Task: estimate the HISS result for interstitial O in amorphous InGaZnO4 of low density (5.24 g/cm³) (at a site where it rests at charge 0 as a peroxide ion, with O bonded to In at 2.14 Å, In at 2.15 Å, and O bonded to Zn at 2.04 Å, In at 2.28 Å) (remark: a learned potential made the glass; not checked against measurements, and a related check on crystals missed; a single hole may be bound too weakly; one site in one model).
Answer: transition level below conduction band (0/-1) 1.05 eV and transition level above valence band (0/-1) 2.30 eV

Task: estimate the HISS result for self-trapped holes (a peroxide at charge +2) in amorphous In2O3 (on atoms within a few Å of an O site at the top of the valence band, originally bonded to In at 2.06 Å, In at 2.15 Å, In at 2.17 Å) (remark: a learned potential made the glass; not checked against measurements, and a related check on crystals missed; one site in one model).
Answer: transition level below conduction band (+2/0) 1.34 eV and transition level above valence band (+2/0) 1.50 eV

Q: What does DFT-HSE06 give for Cl on O's site in amorphous In-Ga-Zn oxide (In:Ga:Zn = 2:1:1) (at an O site originally bonded to Ga at 1.86 Å, Ga at 1.88 Å, Zn at 2.10 Å, In at 2.14 Å) (remark: a learned potential made the glass; not checked against measurements; one site in one model)?
A: The transition level below conduction band (+1/-1) is -1.33 eV.

Task: estimate the DFT-HSE06 result for interstitial O in amorphous In-Ga-Zn-O with an In:Ga:Zn atomic ratio of 2:1:2 (site of a peroxide dumbbell at defect charge 0, one O lying 2.05 Å from Ga and 2.24 Å from In, its partner 1.91 Å from Ga and 2.21 Å from In) (remark: a learned potential made the glass; not checked against measurements, and a related check on crystals missed; a single hole may be bound too weakly; one site in one model).
Answer: transition level below conduction band (0/-1) 0.48 eV, transition level below conduction band (-1/-2) 0.93 eV, transition level above valence band (0/-1) 1.90 eV and transition level above valence band (-1/-2) 1.46 eV